First-principles data

Calculations on Ti4NbCN4 (I4/mmm) with PBEsol yield a density of states within about 0.4 eV of the Fermi energy of 0.407 states/eV per atom.

With r²SCAN, we obtain for a (100) slab of Ag3 Au1 Ba3 (C2/m) (11.2-Å-thick slab) a mean nearest-neighbor separation of 3.058 Å, a geometric slab thickness excluding atomic radii of 9.839 Å and a minimum interatomic distance of 2.743 Å.

Calculations on Ca1 Ni1 Sr1 Zn1 (R3m) with PBEsol yield a mean atomic volume of 28 A^3/atom.

Calculations on Ca substituting for Ti in TiSi2 (P3212) (1 in 9) with HSE06 yield an energy of substitution of 3.9 eV.

Calculations on Br2 In1 Rb1 (C2/c) with PBEsol yield a ΔHf of -1.3 eV per atom.

With HSE06, we obtain for C3 Ca3 Cl2 (Cmcm) a theoretical electronic gap between occupied and empty levels of 2.021 eV.

With LDA, we obtain for Ge2 Sc1 Y1 (Pmc21) a density of states within about 0.4 eV of the Fermi energy of 0.522 states/eV per atom.

With rev-vdW-DF2, we obtain for a 2D form of Hf2 S2 Se1 Te1 (Pm) (1-layer slab) (remark: doubtful) an E_vac − EF of 5.2 eV.